With HISS, we obtain for H_i-Zr_Hf in baddeleyite-type hafnia (spin magnetic moments of 1 and 0 μB in charge states 0 and -1, respectively, metastable in charge state 0) (remark: one charge is never the lowest (negative U); one vibration describes it poorly; such values missed their lab check) a Huang Rhys factor (charge 0, from the geometry of charge -1) of 48, an effective phonon energy (charge 0, along the 0/-1 configuration coordinate) of 35 meV, a Huang Rhys factor (charge -1, from the geometry of charge 0) of 44, an effective phonon energy (charge -1, along the 0/-1 configuration coordinate) of 47 meV and an emission width at 0 K (electron capture at charge 0) of 0.64 eV.